VWCP (R3m, no. 160) by GGA-PBEsol => formation energy -0.4 eV per atom
CoPtNiAl3 (P4mm) by GGA-PBEsol => formation energy -0.7 eV per atom
TiSi3Ru4 (Im-3m, no. 229) by GGA-PBEsol => formation energy -0.8 eV per atom
TiAgIr2 intermetallic (P4/mmm, no. 123) by PET-OMAD-S (machine-learned potential) => formation energy -0.3 eV per atom